Computed values

1. Sb(TeO3)Cl (space group Pnma): r²SCAN+D4 density 5.03 g/cc, formation energy ΔE<sub>cp</sub> relative to the most competing phases -17 meV/atom
2. Mg7Hg8ReSe8S8 (space group #160): r²SCAN+rVV10 density 5.77 g/cc, formation energy ΔE<sub>cp</sub> relative to the most competing phases 219 meV/atom, cohesive energy E<sub>c</sub> 2.97 eV/atom
3. monoclinic CrLiO<sub>12</sub>V<sub>4</sub> (space group C2/c): r²SCAN+U density 3.89 g/cc, formation energy ΔE<sub>cp</sub> relative to the most competing phases 19 meV/atom
4. orthorhombic Hg<sub>2</sub>K<sub>4</sub>PoSe (space group Amm2): r²SCAN+rVV10 density 4.81 g/cc, formation energy ΔE<sub>cp</sub> relative to the most competing phases 171 meV/atom, cohesive energy E<sub>c</sub> 2.01 eV/atom
5. cubic Co<sub>4</sub>LiO<sub>8</sub> (space group F-43m): r2SCAN density 4.97 g/cc, cohesive energy E<sub>c</sub> 4.60 eV/atom, DOS at the Fermi level 0.552 per eV per atom
6. monoclinic BaLa<sub>2</sub>Se<sub>5</sub>Zn (space group P2<sub>1</sub>/c): r²SCAN+rVV10 density 5.64 g/cc, formation energy ΔE<sub>cp</sub> relative to the most competing phases 63 meV/atom, cohesive energy E<sub>c</sub> 4.85 eV/atom
7. monoclinic CaGa<sub>4</sub>Ge<sub>2</sub> (space group C2), non-spin-polarized: r2SCAN density 5.38 g/cc, cohesive energy E<sub>c</sub> 3.25 eV/atom, DOS at the Fermi level 0.125 per eV per atom
8. trigonal N<sub>2</sub>Pb<sub>2</sub>Sc<sub>3</sub> (space group P-3m1): r²SCAN+rVV10 density 7.85 g/cc, cohesive energy E<sub>c</sub> 5.42 eV/atom, DOS at the Fermi level 0.215 per eV per atom
9. triclinic Be<sub>2</sub>S<sub>24</sub>Zn<sub>23</sub> (space group P1): r2SCAN density 4.01 g/cc, formation energy ΔE<sub>cp</sub> relative to the most competing phases 46 meV/atom, cohesive energy E<sub>c</sub> 3.23 eV/atom
10. full-Heusler Ru<sub>2</sub>SiTi: r2SCAN density 8.73 g/cc, formation energy ΔE<sub>cp</sub> relative to the most competing phases -141 meV/atom, cohesive energy E<sub>c</sub> 6.44 eV/atom
11. monoclinic Cu<sub>2</sub>NiSi (space group P2<sub>1</sub>/m): r2SCAN density 7.95 g/cc, formation energy ΔE<sub>cp</sub> relative to the most competing phases 50 meV/atom, cohesive energy E<sub>c</sub> 4.48 eV/atom, DOS at the Fermi level 0.36 per eV per atom
12. hexagonal BN (space group P6<sub>3</sub>mc): r²SCAN+D4 density 3.52 g/cc, formation energy ΔE<sub>cp</sub> relative to the most competing phases 37 meV/atom [observed: BN (cubic, F-43m): density = 3.48 g/cm³ (theoretical full density)]
13. Cu7Se4 (space group P-1): r2SCAN density 6.19 g/cc, formation energy ΔE<sub>cp</sub> relative to the most competing phases 25 meV/atom, cohesive energy E<sub>c</sub> 3.55 eV/atom, DOS at the Fermi level 0.30 per eV per atom
14. rhombohedral Al<sub>2</sub>S<sub>3</sub> (space group R32): vdW-DF3-opt2 density 2.45 g/cc, formation energy ΔE<sub>cp</sub> relative to the most competing phases 53 meV/atom [observed: Al2S3 (wurtzite, P63mc): density = 2.55 g/cm³]
15. orthorhombic ClOSb (space group Pnma): r²SCAN+D4 density 4.29 g/cc, formation energy ΔE<sub>cp</sub> relative to the most competing phases 18 meV/atom [observed: ClOSb (P21/c): density = 4.31 g/cm³ (directly measured density)]
16. half-Heusler PtSbY: r2SCAN density 9.14 g/cc, cohesive energy E<sub>c</sub> 4.89 eV/atom, DOS at the Fermi level 0.005 per eV per atom
17. orthorhombic CeIn<sub>2</sub>Ni (space group Cmcm): r2SCAN density 8.09 g/cc, formation energy ΔE<sub>cp</sub> relative to the most competing phases 17 meV/atom, cohesive energy E<sub>c</sub> 3.83 eV/atom, DOS at the Fermi level 0.71 per eV per atom
18. tetragonal AsMgRb (space group P4/nmm): r²SCAN+rVV10 density 3.63 g/cc, formation energy ΔE<sub>cp</sub> relative to the most competing phases -118 meV/atom, cohesive energy E<sub>c</sub> 2.74 eV/atom
19. orthorhombic AlInP<sub>2</sub> (space group Pna2<sub>1</sub>): r2SCAN density 3.69 g/cc, formation energy ΔE<sub>cp</sub> relative to the most competing phases 3 meV/atom, cohesive energy E<sub>c</sub> 3.76 eV/atom
20. KNb2Ni8Bi2 (space group I4/mmm): r2SCAN density 8.54 g/cc, formation energy ΔE<sub>cp</sub> relative to the most competing phases 47 meV/atom, cohesive energy E<sub>c</sub> 4.48 eV/atom, DOS at the Fermi level 0.45 per eV per atom
21. cubic Ca<sub>3</sub>Pd<sub>17</sub>Sr<sub>4</sub> (space group P-43m): r2SCAN density 8.24 g/cc, formation energy ΔE<sub>cp</sub> relative to the most competing phases 20 meV/atom, cohesive energy E<sub>c</sub> 4.07 eV/atom, DOS at the Fermi level 0.44 per eV per atom
22. monoclinic CdCu<sub>2</sub>GeSSe<sub>3</sub> (space group Cm): r²SCAN+rVV10 density 5.51 g/cc, formation energy ΔE<sub>cp</sub> relative to the most competing phases 8 meV/atom, cohesive energy E<sub>c</sub> 3.53 eV/atom
23. monoclinic AgCsKNbS<sub>4</sub> (space group C2/c), non-spin-polarized: r²SCAN+rVV10 density 3.56 g/cc, cohesive energy E<sub>c</sub> 4.18 eV/atom
24. monoclinic Mg<sub>2</sub>Te<sub>4</sub>Zr (space group P2/m): r²SCAN+rVV10 density 5.38 g/cc, formation energy ΔE<sub>cp</sub> relative to the most competing phases 66 meV/atom, cohesive energy E<sub>c</sub> 3.78 eV/atom